Calculated properties

With r²SCAN, we obtain for Ga incorporated on the Ge sublattice (Ga_{Ge}) in ordered Ge₁.₅Si₁.₅N₄ (R3, no. 146) (substituted fraction x = 1/6) a lattice parameter a of 9.387 Å, a c lattice constant of 5.761 Å, an average bond length at the dopant site (4 nearest neighbors) of 1.894 Å and an atomic volume change ΔΩ/Ω0 of 0.847 %.
Calculations on As incorporated on the N sublattice (As_{N}) in AlN (Fm3̄m, no. 225) (substituted fraction x = 1/27) with PET-OMat-S (machine-learned potential) yield a substitutional energy of 8.15 eV.